With r²SCAN+D4, we obtain for ZnPt2Te2 in R-3m, no. 166 a modulus of elasticity in shear of 34 GPa and a modulus of elasticity of 87 GPa.
With r²SCAN+D4, we obtain for PtAu3H2 in Cmcm, no. 63 a magnetic moment of 0.00 μB/atom.
With r2SCAN, we obtain for Sc2PdSi3 in P6_3/mmc, no. 194 a bulk modulus B of 118 GPa.
With r²SCAN+rVV10, we obtain for LiBSe2 in P-4m2 a magnetic moment of 0.00 μB/atom.
With PBE0, we obtain for LuBO3 in P-62c, no. 190 a magnetic moment of 0.00 μB/atom.
Calculations on Sc8Hf3TaN12 in C2/m, no. 12 with r2SCAN yield a cell volume per atom of 11.3 Å³ per atom.
Calculations on K2OsO4 in Pbam with r²SCAN+rVV10 yield a ΔEf of -1.55 eV per atom.
Calculations on KAgTa2O6 in R32, no. 155 with r2SCAN yield a mass per unit volume of 8.03 g/cm³, an energy above the lowest-energy combination of other phases of 19 meV/atom and a cohesive energy per atom of 6.24 eV per atom.
Calculations on Co3RuB4 in Pm (gap: HSE06, wavelength: 248, period: 100, width: 30, height: 150) with r²SCAN, with independent particles yield a n (film, λ = 248 nm) of 2.52 and a k_film(248 nm) of 2.16.
Calculations on the (101) facet of Si2BP in I-42d, no. 122 with r2SCAN (remark: may be polar) yield a surface energy γ of 1.73 J/m^2.
Calculations on CuPd3O4 in Cmmm, no. 65 with r²SCAN+U yield a calculated band-gap energy of 0.00 eV.
Calculations on Mg2InPSe2 in P3m1 with DD-r²SCANH with spin-orbit coupling yield a calculated band-gap energy of 2.60 eV.
Calculations on Tl2MgNiAl10F36 in P-1, no. 2 (temperature: 300) with Boltzmann equation in r²SCAN yield a r2SCAN average phonon linewidth-to-frequency ratio at 300 K of 2.1 % and a wave-like tunneling fraction of the lattice thermal conductivity at 300 K from the Boltzmann transport equation with r2SCAN of 40.15 %.
With r2SCAN, we obtain for GaAlF6 in P312, no. 149 a mass per unit volume of 4.26 g/cm³, an energy above the lowest-energy combination of other phases of 38 meV/atom and a cohesive energy per atom of 4.81 eV per atom.
Calculations on Zr8Ta3SbO26 in Pnc2 with r2SCAN yield a ΔEf of -3.35 eV per atom.
With r2SCAN, we obtain for the (010) facet of Ca2OBr2 in Ibam, no. 72 a surface energy γ of 0.34 J/m^2.
Calculations on InS in P6_3/mmc, no. 194 (gap: HSE06, wavelength: 589, thickness: 500) with r²SCAN with spin-orbit coupling, by independent particles and with the shift to HSE06's gap yield a variation of the optical absorption onset with polarisation (SOC included) of 1.36 eV, an absorption coefficient at 589 nm with SOC of 2.03 per μm, an upper limit of solar power conversion efficiency (PCE) for a 500 nm film with SOC included of 24.8 % and a high-frequency dielectric constant in the independent-particle approximation with spin-orbit coupling of 6.59.
Calculations on Ba2Te7O16 in C2, no. 5 with PBE0 yield a calculated min. direct gap of 4.86 eV, a calculated band gap with SOC of 4.70 eV, a mass per unit volume of 5.09 g/cm³ and an energy above the lowest-energy combination of other phases of 48 meV/atom.
Calculations on β-PbTeO3 with r2SCAN yield an average sound velocity vm of 1.85 km s⁻¹, a fastest elastic wave speed in any crystal direction of 3.31 km s⁻¹, a speed of the slowest acoustic mode in its slowest direction of 1.02 km s⁻¹, a polycrystalline acoustic impedance of 21.7 MRayl and a Cahill minimum thermal conductivity κ_min at 300 K of 0.51 W/(m·K).
Calculations on Sr2Pb in P-62m, no. 189 with r²SCAN with spin-orbit coupling yield an E_inv (r2SCAN, negative for inverted bands) of -0.33 eV.
Calculations on half-Heusler TiNiPb in F-43m, no. 216 with r2SCAN yield a ΔEf of -0.30 eV per atom.
With AMSET without the carriers' screening of phonons (r²SCAN's bands fitted to HSE06's, with spin-orbit coupling), we obtain for pyrite-type CdSe2 in Pa-3 (temperature: 600, bands: hse06, carriers: electrons, doping: 19) an n-type Seebeck coefficient S (10¹⁹ cm⁻³, 600 K, AMSET) of -462 μV/K, an n-type PF_max at 600 K calculated with AMSET of 17.6 μW/(cm K²), an AMSET power factor at 600 K and optimal electron doping along the most favourable axis of 17.6 μW/(cm K²), a thermoelectric power factor (PF) anisotropy ratio, best/worst axis, with electron doping optimised for the best axis (AMSET, T = 600 K) of 1.0 and a peak dimensionless figure of merit for electron carriers at 600 K with an assumed phonon thermal conductivity κph of 0.69.
Calculations on Sb4O4BrF3 in Pc, no. 7 with r²SCAN+rVV10 yield a calculated band-gap energy of 2.94 eV.
Calculations on BaSiAt in I-4, no. 82 with r2SCAN yield a modulus of elasticity in shear of 7 GPa and a modulus of elasticity of 17 GPa.